DFT results

Compound & Space group & Case & Theory & Remark & Result \\
\hline
amorphous phase of In-Ga-Zn-O with 1:1:4 cation stoichiometry & - & O atom (bonded to 1 In, 1 Ga and 2 Zn; to 1 In and 3 Zn without the defect; 2.70 Å from the defect) at an O vacancy (charge +2; the missing O was bonded to 1 In, 1 Ga and 2 Zn; nearest metals Ga at 2.0 Å, Zn at 2.1 Å, Zn at 2.6 Å, In at 2.7 Å and Zn at 3.2 Å) & HSE06 on r2SCAN geometries & such values missed their lab check; a learned potential made the glass; includes a lasting rearrangement of the glass & quadrupole coupling C_Q of ¹⁷O 3.60 MHz \\
Si27C18O45H54 model of porous organosilicate glass (SiCOH) with two methyls for every three silicon atoms & - & one He atom, bottleneck geometry for a single cell: centre to nearest atom of the empty glass 3.19 Å, shortest guest–glass separation He···H 3.22 Å & transition-state theory on r2SCAN+rVV10 & not checked against measurements; the glass is a bond-switching model; may be far too high, as there is hardly a barrier; uncertain by an order of magnitude or more; a real film may be far more permeable & log10 of the permeability in mol/(m s Pa) (that cell's, dilute gas, 25 °C) -11.9; log10 of the permeability in mol/(m s Pa) (that cell's, dilute gas, 200 °C) -11.8; log10 of the permeability in mol/(m s Pa) (that cell's, dilute gas, 400 °C) -11.8 \\
N dangling bond bonded to two Si, close to the interface of Si3N4 on polar Al0.25Ga0.75N faces & - & 2.4 Å into the amorphous Si3N4 from interface 2, the N face, (000-1), of Al0.25Ga0.75N against Si3N4, total charge 0, reaction: N• + H2 → N-H + H & r2SCAN + harmonic transition-state theory & one path at one site in one model; an end point may not be fully relaxed; the end differs between HSE06 and r2SCAN; only H's modes are counted; no tunnelling; not checked against measurements & kinetic isotope effect on the reverse rate, hydrogen over deuterium (at 125 °C) 3.5; kinetic isotope effect on the reverse rate, hydrogen over deuterium (at 400 °C) 2.3 \\
non-crystalline SiO2 with 4.1 surface OH groups per square nanometer & - & reaction OH* + APTES → C9H22NO3Si* + H2O (APTES = (3-aminopropyl)triethoxysilane), supercell area of 1.45 nm² & HSE06-D3(BJ)//r2SCAN+rVV10 & r2SCAN+rVV10 missed its lab check on barriers; a lower path may exist; one patch of a glass that a learned potential made; the slab has a lower form & activation barrier (from the adsorbed state) 1.75 eV; transition-state energy (relative to the separated reactants) -0.06 eV \\
a-InGaZnO4 (low density, 5.53 g/cc) & - & In atom (neighbours O at 2.04, 2.09, 2.29 and 2.44 Å; H at 1.72 Å; nearest metal Zn at 3.12 Å; 1.72 Å from the defect) at an O vacancy holding two H (charge 0; as two H on metals; the missing O was bonded to 2 In and 1 Zn; nearest metals In at 2.0 Å, Zn at 2.1 Å, In at 2.1 Å, Zn at 3.6 Å and Zn at 3.6 Å) & LAK ΔSCF on r2SCAN geometries & not checked against measurements; a learned potential made the glass & core-level In 3d binding-energy shift (relative to its element's mean in the defect-free film) -0.18 eV \\
β-Si3N4 & P63/m & Pb on Si's site & DD-RSH-CAM & this charge state isn't settled & distance from the Pb atom to its nearest neighbour, N (charge -4) 2.20 Å; displacement of the Pb atom from the lattice site (charge -4) 1.87 Å \\
clean Si-Co-Si trilayer-terminated CoSi2(111) & - & N atom (in C8H21N2Si; bonded to H, C and Si, and to Si of the surface) of reacted SiH2(NHtBu)2 (split into C8H21N2Si (on Co and Si) and H (on Co and Si)), surface coverage 0.91 nm⁻² & r2SCAN+rVV10 & other products may be lower & bond length N-H 1.03 Å; bond length N-C 1.52 Å; bond length N-Si 1.89 Å; bond length N-Si (to the surface) 1.96 Å; height above the adsorbate-free surface's top heavy atom 2.0 Å \\
Cu & Fm-3m, #225 & unsupported (111) film with a thickness of 0.62 nm, made, 3 layers of atoms, upper face decorated with ordered chlorine adatoms at an areal density of 9 nm⁻² & r²SCAN & - & relaxed interlayer spacing (layers 1 and 2 from the top) 2.032 Å; relaxed interlayer spacing (layers 2 and 3 from the top) 2.051 Å \\
gaseous In(C5Me5)Me⁻ & - & singlet, rearranged, anion of: methyl(pentamethylcyclopentadienyl)indium & ωB97X-D3(BJ) & a structure keeps a stray imaginary mode & Hirshfeld charge on the In atom 0.12 e \\
near-interface V_O in a HfO2/SiO2/Si(001) heterostructure & - & 2.6 Å into the amorphous SiO2 from interface 3, the second interface of SiO2 with HfO2, at a site bonded to 1 Hf + 1 Si & TASK & one site in one model; the same calculation in HSE06 missed its lab check & effective correlation energy U (charge +1) 0.15 eV \\
bare W(110) & - & bis(tert-butylimido)bis(dimethylamido)molybdenum adsorbed on a full inhibitor layer of butylphosphonic acid (bound by BuPO3H2 → PC4H10O3* + ½ H2; 5.4 per nm²), 1.48 nm² cell & r2SCAN+rVV10 & the reference layer relaxed to a lower form & shortest distance from the molecule's H to an inhibitor's H 2.27 Å; height of the precursor's Mo above the undisturbed layer's top heavy atom 3.3 Å; net Bader charge of the adsorbed molecule 0.01 e \\
non-crystalline Al2O3 with 7.2 surface OH groups per square nanometer & - & reaction O-H* + Mo(NtBu)2(NMe2)2 → O-Mo(NtBu)2(NMe2)* + HNMe2 (Mo(NtBu)2(NMe2)2 = bis(tert-butylimido)bis(dimethylamido)molybdenum) at a full inhibitor layer of bis(dimethylamino)dimethylsilane (bound by SiMe2(NMe2)2 + H* → SiC4H12N* + C2H7N; 1.8 per nm²), less one molecule per cell,, supercell area of 1.11 nm² & r2SCAN+rVV10 & not checked against measurements; one patch of a glass that a learned potential made; the slab has a lower form; the top may be a constrained point on the way into the layer & transition-state energy (relative to the separated reactants) -0.61 eV; shift of the transition-state energy by the inhibitor (inhibited less uninhibited surface, each at its best site) 0.57 eV \\
the gas-phase reaction [LaEt3]2 → 2 LaEt3 & - & - & PBE0-D3(BJ) & not checked against measurements & dissociation enthalpy at 298 K 182.9 kJ/mol; reaction entropy at 298 K and 1 bar 190 J/(mol K) \\
an O vacancy with added N near the interface of amorphous SiO2 on amorphous InGaZnO4 & - & 3.3 Å into the amorphous InGaZnO4 from interface 1 & HSE06 & one site in one model; includes a wider rearrangement of the stack; its depth differs with its charge; not checked against measurements & binding energy (positive if bound) relative to a free N atom (charge +1 before and after) 3.33 eV \\
layered hexagonal (held flat) Al0.67Sc0.33N with Ti on 6.25% of the cation sites and compensating vacancies on 2.08% of the cation sites & - & stress-free, one quasi-random Al28Sc16Ti3N48 cell & HSE06 on r2SCAN+rVV10 geometries & not checked against measurements & energy relative to the wurtzite phase 33.2 meV per formula unit \\
tetragonal (P42/nmc) HfO2 with Fe on 6.25% of the cation sites and compensating vacancies on 1.56% of the O sites & - & stress-free, one quasi-random Hf30Fe2O63 cell & HSE06 & not checked against measurements; the tetragonal cell is distorted, and is tetragonal only on average & computed band gap (counting any defect levels) 4.12 eV \\
an O vacancy holding two H in amorphous In-Ga oxide (In:Ga = 2:1) & - & Fermi level at the conduction band minimum, against ½O2 and ½H2 & r²SCAN & a learned potential made the glass; not checked against measurements & standard deviation over sites of the formation energy (charge +2) 0.39 eV; standard deviation over sites of the formation energy (charge 0) 0.14 eV \\
gaseous InMe2(NHMe) & - & name: dimethyl(methylamido)indium & ωB97M-V without VV10//ωB97X-D3(BJ) & - & dipole moment 0.54 D \\
dissociative electron attachment to gas-phase TiCl4(PH3) yielding TiCl3(PH3)⁻ + Cl & - & - & PBE0-D3(BJ)//ωB97X-D3(BJ) & not checked against measurements & thermochemical threshold energy at 0 K 1.39 eV \\
single H2O inserted into amorphous In-Ga-Zn oxide (10:1:1 cation ratio) as an intact molecule or an OH pair & - & at a site beside a void where it rests at charge 0 as two hydroxyls, with O bonded to In at 2.24 Å, In at 2.24 Å, In at 2.25 Å, and O bonded to Zn at 1.95 Å, In at 2.15 Å, Fermi level at the conduction band minimum, against water vapour & r²SCAN & a learned potential made the glass; not checked against measurements, and a related check on crystals missed; without dispersion; one site in one model & formation energy (charge 0) -1.81 eV \\
adsorbate-free Mo (110) facet & - & Al atom (bonded to 3 C, and to 3 Mo of the surface) of intact adsorbed AlMe3, surface coverage 0.89 nm⁻² & PBEsol ΔSCF on r2SCAN+rVV10 geometries & its lab check passed, but had no case like this; its calibration, in a metal, may not carry over; at best metastable, as a reacted form is lower & core-level Al 2p3/2 binding energy (from the Fermi level, calibrated to one measured line) 72.20 eV \\
the aqueous oxidation of the Si-H bond of Si(BH3⁻)(SiH3)(OH)-H (a cluster model of silicon with boron) by H2O2 & - & 3 further explicit waters, etchant at 1 mol/L, one-step oxidation & ωB97M-V/SMD//B3LYP-D4 & this method missed its lab check; B3LYP-D4 and ωB97M-V disagree, so the saddle may be misplaced; probably too high, as this functional overestimates saddles with a long O-O bond & Gibbs energy barrier at 25 °C (largest rise from the reactants or any minimum reached first) 142.7 kJ/mol; log10 of the Eyring rate per bond in s⁻¹ (25 °C, 1 mol/L of etchant) -12.2; log10 of the second-order Eyring rate constant per bond in L mol⁻¹ s⁻¹ (25 °C, dilute limit) -12.2 \\
H-decorated N_Si near the (001) Si–Al2O3 interface & - & depth 3.5 Å in the Si, upper (001) face against Al2O3, interface 1 & HSE06 & one site in one model; includes a wider rearrangement of the stack; the passivant doesn't stay bonded at the defect; not checked against measurements & binding energy (positive if bound) relative to interstitial H 7.9 Å into the Si (Fermi level at the VBM of Si) 1.19 eV \\
HfZrO4 & Pc & F on O's site next to N on O's site, polar orthorhombic phase, Hf and Zr in alternate (001) planes, charge -2, on the O site with 2 Zr at 2.04 to 2.16 Å and 1 Hf at 2.13 Å and the O site with 2 Hf at 2.12 to 2.24 Å and 2 Zr at 2.15 to 2.26 Å & r²SCAN & such values missed their lab check, which had only other elements & initial-state Hf 4f binding-energy shift from the perfect crystal (one atom 4.5 Å from the defect's centre) -0.71 eV; initial-state Zr 3d binding-energy shift from the perfect crystal (one atom 5.4 Å from the defect's centre) -0.45 eV \\